Q: What does r²SCAN+rVV10 give for manganese-doped Hf0.5Zr0.5O2, monoclinic P21/c polymorph, 9.38% cation-site substitution, 4.69% of O sites vacant as compensation (stress-free, Zr15Hf14Mn3O61 SQS supercell, one configuration)?
A: The effective coordination of Mn atoms is 5.7, the average bond distance of Mn to its bonded neighbors is 2.161 angstrom, the effective coordination of Hf atoms is 6.5, the average bond distance of Hf to its bonded neighbors is 2.113 angstrom, the effective coordination of Zr atoms is 6.5 and the average bond distance of Zr to its bonded neighbors is 2.135 angstrom.